## reduced-density amorphous InGaZnO4 (ρ = 5.24 g cm⁻³), O atom (bonded to 4 In; 3.98 Å from the defect) at an O vacancy with one H 2.5 Å away (charge -1; as H on metal; the missing O was bonded to 2 In and 2 Zn; the metals nearest to the vacant site are In at 1.7 Å, Zn at 1.8 Å, In at 2.1 Å, Zn at 2.3 Å and Ga at 3.4 Å)
r2SCAN meta-GGA results
remark: such values missed their lab check; a learned potential made the glass; it may ionize in a larger cell; metals trap two of the electrons, and in HSE06 such forms are almost never as stable as charge +1
¹⁷O quadrupole coupling constant (C_Q): -2.33 MHz
asymmetry parameter η of the electric field gradient tensor: 0.73

## a-In–Ga–Zn–O with cation ratio In:Ga:Zn = 1:1:4, O atom (bonded to 1 In, 1 Ga and 2 Zn; 2.93 Å from the defect) at interstitial H (charge +1; as a hydroxyl; nearest metals Zn at 2.3 Å, Ga at 2.4 Å, Zn at 2.5 Å, Ga at 2.6 Å and Zn at 3.1 Å)
HSE06 on r2SCAN geometries results
remark: such values missed their lab check; a learned potential made the glass; includes a lasting rearrangement of the glass
¹⁷O quadrupole coupling constant (C_Q): 2.00 MHz

## amorphous ternary oxide containing indium and gallium in a mole ratio of 1 to 5, O atom (bonded to 3 Ga; 3.39 Å from the defect) at an O vacancy (charge 0; the missing O was bonded to 4 Ga; nearest metals Ga at 1.9 Å, Ga at 1.9 Å, Ga at 2.4 Å, Ga at 2.8 Å and Ga at 3.1 Å)
LAK on r2SCAN geometries results
remark: such values missed their lab check; a learned potential made the glass; includes a lasting rearrangement of the glass
¹⁷O quadrupole coupling constant (C_Q): 2.94 MHz

## amorphous In-Ga-Zn oxide (In:Ga:Zn = 1:3:2), O atom (bonded to 1 In and 2 Ga; 2.81 Å from the defect) at interstitial H (charge +1; as a hydroxyl; nearest metals Ga at 2.4 Å, In at 2.5 Å, In at 2.5 Å, Zn at 2.7 Å and Ga at 2.9 Å)
r2SCAN meta-GGA results
remark: such values missed their lab check; a learned potential made the glass
¹⁷O quadrupole coupling constant (C_Q): 3.34 MHz
asymmetry parameter η of the electric field gradient tensor: 0.63

## amorphous ternary oxide containing gallium and zinc in a mole ratio of 1 to 1, O atom (bonded to 1 Ga and 2 Zn; 3.98 Å from the defect) at an O vacancy (charge +2; the missing O was bonded to 2 Ga and 1 Zn; nearest metals Ga at 1.8 Å, Zn at 2.5 Å, Ga at 2.6 Å, Ga at 2.7 Å and Ga at 3.4 Å)
HSE06 on r2SCAN geometries results
remark: such values missed their lab check; a learned potential made the glass; includes a lasting rearrangement of the glass
¹⁷O quadrupole coupling constant (C_Q): -4.72 MHz

## amorphous In-Ga-Zn oxide (In:Ga:Zn = 3:2:1), O atom (of a hydroxyl; neighbours Ga at 1.90 Å (which has 4 O), Zn at 2.00 Å (5 O); H at 1.000 Å; 1.0 Å from the defect) at interstitial H (charge +1; as a hydroxyl; nearest metals Ga at 2.2 Å, Ga at 2.4 Å, Zn at 2.5 Å, In at 3.0 Å and In at 3.0 Å)
LAK on r2SCAN geometries results
remark: such values missed their lab check; a learned potential made the glass
¹⁷O quadrupole coupling constant (C_Q): 5.75 MHz
asymmetry parameter η of the electric field gradient tensor: 0.62

## amorphous In-Ga-Zn oxide (In:Ga:Zn = 2:1:1), O atom (bonded to 2 In and 1 Ga; to 2 In, 1 Ga and 1 Zn without the defect; 2.45 Å from the defect) at an O vacancy (charge +2; the missing O was bonded to 1 In, 2 Ga and 1 Zn; nearest metals Ga at 2.1 Å, Ga at 2.3 Å, In at 2.7 Å, Ga at 3.0 Å and Zn at 3.0 Å)
r2SCAN meta-GGA results
remark: such values missed their lab check; a learned potential made the glass; includes a lasting rearrangement of the glass
¹⁷O quadrupole coupling constant (C_Q): 5.21 MHz
asymmetry parameter η of the electric field gradient tensor: 0.42

## amorphous In-Ga oxide (In:Ga = 3:1), O atom (bonded to 4 In; 1.98 Å from the defect) at interstitial H (charge +1; as a hydroxyl; nearest metals In at 2.7 Å, In at 2.7 Å, In at 2.8 Å, In at 2.9 Å and In at 3.0 Å)
LAK on r2SCAN geometries results
remark: such values missed their lab check; a learned potential made the glass; includes a lasting rearrangement of the glass
¹⁷O quadrupole coupling constant (C_Q): -2.38 MHz